Simulation summary

## attack of aqueous HF₂⁻ on the SiGe cluster model SiF₃-Si(SiH₃)₂GeH₃ with cleavage of the Si–Si bond, 3 further explicit waters, etchant at 1 mol/L, associative path
PBE0-D3(BJ)/SMD//B3LYP-D4 results
remark: this method missed its lab check; no saddle was found, so a constrained structure stands in for it
free energy of the Si–F bond-forming transition state TS1 relative to the isolated reactants at 25 °C: 31.7 kJ/mol

## the aqueous cleavage of the Si-O bond of Si(OH)3-OCH3 (a cluster model of deposited SiO2) by H3PO4, 3 further explicit waters, etchant at 1 mol/L, associative path
ωB97M-V/C-PCM//B3LYP-D4 results
remark: this method missed its lab check; in ωB97M-V/SMD it lies below a neighboring minimum, so is no barrier from that side
free energy of the Si–O bond-forming transition state TS1 relative to the isolated reactants at 25 °C: 44.9 kJ/mol
ΔG‡ for Si-O bond cleavage via TS3 measured from the separated reactants at 25 °C: 44.4 kJ/mol

## neutral hydrolysis in water of the Si–C linkage in SiF₃–CH₂Cl (cluster model of a low-k film as made or after plasma exposure), 3 further explicit waters, in pure water, associative path
r2SCAN-D4/SMD//B3LYP-D4 results
remark: this method missed its lab check; no saddle was found, so a constrained structure stands in for it
free energy of the Si–O bond-forming transition state TS1 relative to the isolated reactants at 25 °C: 20.0 kJ/mol

## Si-H bond of Si(SiH₃)₂(OH)-H, a model cluster for silicon, oxidized by aqueous H₂O₂ in the presence of HF, 3 further explicit waters, etchant at 1 mol/L, its parts already together, multistep oxidation
r2SCAN-D4/SMD//B3LYP-D4 results
remark: this method missed its lab check; in ωB97M-V/SMD it lies below a neighboring minimum, so is no barrier from that side
ΔG_TS1 referenced to the separate reactants (Si–O bond making and H transfer, T = 25 °C): 63.4 kJ/mol

## water-induced Ge–O bond scission in aqueous Ge(OH)-OGeOH (a molecular model of GeO), 3 further explicit waters, in pure water, associative path
r2SCAN-D4/SMD//B3LYP-D4 results
remark: this method missed its lab check; no saddle was found, so a constrained structure stands in for it
free energy of the Ge–O bond-forming transition state TS1 relative to the isolated reactants at 25 °C: 17.3 kJ/mol

## WO₂(OH)-OWO₂OH + HF₂⁻ + NH₄⁺ reaction (aqueous, W-O cleavage, WO₃ cluster model), 3 further explicit waters, etchant at 1 mol/L, its parts already together, a path on which the metal first binds the new group
LC-ωPBE-D3(BJ)/SMD//B3LYP-D4 results
remark: this method missed its lab check; in ωB97M-V/SMD it lies below a neighboring minimum, so is no barrier from that side; includes the metal's uptake of water; the metal may hold too few waters; forms with a further bridge, which can be much lower, were left out
ΔG_TS1 referenced to the separate reactants (W–F bond making and H transfer, T = 25 °C): -38.6 kJ/mol

## OH⁻-induced splitting of Ga(OH)₂(H₂O)-AsH₂ (GaAs model cluster) at its Ga–As bond under aqueous conditions, no further explicit waters, etchant at 1 mol/L, hydrolysis
r2SCAN-D4/SMD//B3LYP-D4 results
remark: this method missed its lab check; includes the metal's uptake of water; the metal may hold too few waters; with so few waters the separated reactants lie too high, so the etchant seems too reactive
G_rel of the first TS (Ga-O forming, Ga-As breaking) at 25 °C, referenced to the free reactants: -6.5 kJ/mol

## wet-etch step in which aqueous HF cleaves the Si-H bond on silicon (modeled as the cluster Si(SiH₃)₃-H), 2 further explicit waters, etchant at 1 mol/L, associative path
ωB97M-V/C-PCM//B3LYP-D4 results
remark: this method missed its lab check; in ωB97M-V/SMD it lies below a neighboring minimum, so is no barrier from that side
first transition-state Gibbs energy referenced to infinitely separated reactants (silicon–fluorine bond formation and 2 hydrogen transfers, 25 °C): 138.2 kJ/mol